First-principles data

When PbSr$_2$Rb$_2$Te (space group #99) is calculated with r2SCAN, the density is 3.89 g cm⁻³, the energy above the lowest-energy combination of other phases is 88 meV/atom and the cohesive energy is 2.57 eV/atom.
When Cd$_2$CaGe$_2$ (space group #139) is calculated with r2SCAN, the density is 5.95 g cm⁻³, the energy above the lowest-energy combination of other phases is 64 meV/atom, the cohesive energy is 2.68 eV/atom and the DOS(E$_F$) is 0.38 per eV per atom.
When MnS (space group #129) is calculated with r2SCAN, the density is 3.44 g cm⁻³ and the cohesive energy is 4.12 eV/atom. When MnS (phase not stated) is measured, the cohesive energy is 185 kcal/mol, or 4.01 eV per atom (four-coordinate structure). When MnS (α, Fm-3m) is measured, the density is 3.99 g/cm³ (pycnometry).
We ran r2SCAN on Rb2SnTe3 (space group C2/m) and found that its density is 4.08 g cm⁻³, its energy above the lowest-energy combination of other phases is 11 meV/atom and its cohesive energy is 2.77 eV/atom.
We ran r2SCAN+U on TiKCl$_3$ (space group #12) and found that its density is 2.43 g cm⁻³ and its energy above the lowest-energy combination of other phases is -10 meV/atom.
We ran r2SCAN+rVV10 on SnCs$_4$F$_6$ (space group #5) and found that its density is 4.22 g cm⁻³, its energy above the lowest-energy combination of other phases is 110 meV/atom and its cohesive energy is 3.82 eV/atom.
We ran r2SCAN on K2HgNiF6 (space group Fm-3m) and found that its density is 4.88 g cm⁻³, its energy above the lowest-energy combination of other phases is 28 meV/atom and its cohesive energy is 3.59 eV/atom.
When MgB2O4 (space group C2/c) is calculated with r2SCAN, the density is 3.33 g cm⁻³ and the cohesive energy is 6.36 eV/atom.
We ran r2SCAN+rVV10 on Cu2CoSnSe4 (space group I-42m) and found that its density is 5.77 g cm⁻³, its energy above the lowest-energy combination of other phases is 20 meV/atom and its cohesive energy is 3.77 eV/atom. Experiment gives Cu2CoSnSe4 (I-42m) a density of 5.66 g/cm³ (tetragonal, X-ray density).
We ran r2SCAN+U+rVV10 on Pt$_3$MnO$_6$ (space group #65) and found that its density is 10.78 g cm⁻³ and its energy above the lowest-energy combination of other phases is -27 meV/atom.
We ran r2SCAN on tetragonal PdS and found that its density is 6.61 g cm⁻³, its energy above the lowest-energy combination of other phases is -128 meV/atom and its cohesive energy is 3.99 eV/atom. In experiments on it, the density is 6.7 g/cm³ (tetragonal, 298 K) and the cohesive energy is 3.8 eV per atom.
We ran r2SCAN+rVV10 on W2MoO2Br11 (space group P-1) and found that its density is 5.08 g cm⁻³, its energy above the lowest-energy combination of other phases is 16 meV/atom and its cohesive energy is 3.72 eV/atom.
We ran r2SCAN on MnSnO3 (space group R3c) and found that its density is 6.27 g cm⁻³, its energy above the lowest-energy combination of other phases is 42 meV/atom and its cohesive energy is 4.87 eV/atom.
We ran r2SCAN on EuLaRbF$_6$ (space group #174) and found that its density is 5.70 g cm⁻³, its energy above the lowest-energy combination of other phases is 4 meV/atom and its cohesive energy is 5.38 eV/atom.
We ran r2SCAN+rVV10 on MnF4 (space group Cmce) and found that its density is 3.91 g cm⁻³, its energy above the lowest-energy combination of other phases is 44 meV/atom and its cohesive energy is 3.96 eV/atom.
We ran r2SCAN on BaAgSi (space group Immm) and found that its density is 5.39 g cm⁻³, its energy above the lowest-energy combination of other phases is 68 meV/atom, its cohesive energy is 3.57 eV/atom and its DOS(E$_F$) is 0.57 per eV per atom.
When NaLi$_3$MgC$_3$O$_9$ (space group #6) is calculated with HSE06, the density is 2.21 g cm⁻³ and the energy above the lowest-energy combination of other phases is 39 meV/atom.
When Ir$_7$Hf$_4$Si$_6$ (space group #229) (spin-restricted) is calculated with PBE, the density is 14.05 g cm⁻³, the cohesive energy is 7.10 eV/atom and the DOS(E$_F$) is 0.21 per eV per atom.
We ran r2SCAN+rVV10 on BeNi$_2$MnP (space group #129) and found that its density is 6.54 g cm⁻³, its energy above the lowest-energy combination of other phases is 34 meV/atom, its cohesive energy is 4.69 eV/atom and its DOS(E$_F$) is 0.39 per eV per atom.
When BiMg$_2$I (space group #164) is calculated with r2SCAN+rVV10, the density is 5.18 g cm⁻³, the energy above the lowest-energy combination of other phases is 44 meV/atom and the cohesive energy is 2.51 eV/atom.
We ran r2SCAN on Ca7La2Os (space group R-3m) and found that its density is 2.96 g cm⁻³ and its cohesive energy is 3.06 eV/atom.
We ran r2SCAN on NiMo$_2$B$_2$ (space group #71) and found that its density is 8.85 g cm⁻³, its energy above the lowest-energy combination of other phases is -24 meV/atom, its cohesive energy is 6.16 eV/atom and its DOS(E$_F$) is 0.35 per eV per atom. In the lab, NiMo2B2 (Immm) shows a density of 8.4 g/cm³.
When CrSi$_2$P$_2$Br$_2$ (space group #8) is calculated with r2SCAN, the density is 3.31 g cm⁻³, the energy above the lowest-energy combination of other phases is 56 meV/atom and the cohesive energy is 3.68 eV/atom.
We ran r2SCAN on Nb$_2$CAs MAX phase and found that its density is 7.88 g cm⁻³, its cohesive energy is 6.59 eV/atom and its DOS(E$_F$) is 0.33 per eV per atom. When it is measured, the density is 8.05 g/cm³.
We ran r2SCAN+rVV10 on BeNaAs (space group #194) and found that its density is 3.21 g cm⁻³, its energy above the lowest-energy combination of other phases is -115 meV/atom and its cohesive energy is 3.22 eV/atom. When BeNaAs (P63/mmc) is measured, the density is 3.16 g/cm³ (Ni2In type, directly measured density).
When RaCuMn2O6 (space group Cm) is calculated with r2SCAN, the density is 5.92 g cm⁻³, the energy above the lowest-energy combination of other phases is 27 meV/atom and the cohesive energy is 4.90 eV/atom.
When Sn$_2$Li$_7$ (space group #65) is calculated with PBE, the density is 2.97 g cm⁻³, the energy above the lowest-energy combination of other phases is 5 meV/atom, the cohesive energy is 2.33 eV/atom and the DOS(E$_F$) is 0.18 per eV per atom. As measured, it has a density of 2.96 g/cm³ (orthorhombic, from lattice constants).
We ran r2SCAN+rVV10 on Hg$_2$CsBr$_5$ (space group #140) and found that its density is 5.26 g cm⁻³, its energy above the lowest-energy combination of other phases is 65 meV/atom and its cohesive energy is 2.09 eV/atom.
We ran r2SCAN on IrThSi$_3$ (space group #107) and found that its density is 9.54 g cm⁻³, its energy above the lowest-energy combination of other phases is -16 meV/atom, its cohesive energy is 6.27 eV/atom and its DOS(E$_F$) is 0.35 per eV per atom.
When Al$_2$SrSi$_4$ (space group #36) (spin-restricted) is calculated with r2SCAN+D3, the density is 2.86 g cm⁻³ and the DOS(E$_F$) is 0.068 per eV per atom.
When MgZnMn3Ti3O12 (space group R3) is calculated with r2SCAN, the density is 4.80 g cm⁻³ and the cohesive energy is 5.70 eV/atom.
We ran r2SCAN on Fe$_8$Mn$_3$SiS$_{16}$ (space group #115) and found that its density is 3.77 g cm⁻³, its energy above the lowest-energy combination of other phases is 69 meV/atom, its cohesive energy is 4.16 eV/atom and its DOS(E$_F$) is 0.42 per eV per atom.